DFT results

HfZr3CN3 in Pmmm was studied in r²SCAN+SOC, where its N(E) within ~0.4 eV of E_F equals 0.281 states/eV per atom.
Within PBE, Mn substituting for Fe (site 2 of 3) in Fe5PtNi4 in P4/mmm (20% Mn) is found to have a N(E) within ~0.4 eV of E_F of 0.878 states/eV per atom, a spin polarization around the Fermi energy of -30.78 %, a total spin moment m_s of the cell of 16.73 Bohr magnetons and a maximum spin magnetic moment on a single atom of 3.139 Bohr magnetons.